The point defect S_i in monoclinic ordered Sc2Se0.5S2.5 (C2/m, no. 12) (in the growth that favours it most) was studied in r2SCAN with HSE06 band edges (remark: further charges may be stable), where its ΔH_f (E_F = E_VBM + E_g/2) equals 1.34 eV.

orthorhombic La2Mo2O7(001) surface (Pnnm, no. 58) (terminated by La2Mo2O7 over La2Mo2O7) was studied in DFT (r2SCAN), where its surface energy γ equals 1.28 J/m^2.

The point defect O_As in monoclinic ordered MgSiAs0.5P1.5 (C2, no. 5) (in the growth that favours it most) was studied in r2SCAN with HSE06 band edges, where its ΔH_f (E_F = E_VBM + E_g/2) equals 2.41 eV.

Within DFT (r2SCAN), a neutral Al vacancy in Y3Sc2Al3O12 (Ia-3d) (Al-rich) is found to have a formation energy of 12.03 eV.

Within DFT (r2SCAN), B on C's site next to Sc on Si's site in 4H-SiC (P63mc) (remark: B_C–Sc_Si can rearrange into a lower defect) is found to have an acceptor ionization energy (0/1-) of 0.91 eV and a (1-/2-) charge transition level above the VBM of 2.04 eV.

The (10-11) surface of La2MgRuO6 (R-3) (ending in O over LaO, O and Ru and, on the other side, ending in Mg over O) was studied in DFT (r2SCAN), where its surface energy γ̄ (mean of top and bottom surfaces) equals 1.71 J/m^2 and its half the trace of the mean surface stress tensor (tensile positive) equals -0.9 N/m.

Within DFT (r2SCAN), the (0001) surface of BaPt3Au2 (P6/mmm) (ending in BaAu2 over 3 Pt) is found to have a work function of 4.12 eV.

Within r2SCAN with HSE06 band edges, O vacancy in Mg2GeO4 (Imma) (site 8i at 0.22 0.25 0.0, in the growth that favours it most) is found to have a ΔH_f (E_F = E_VBM + E_g/2) of 1.63 eV.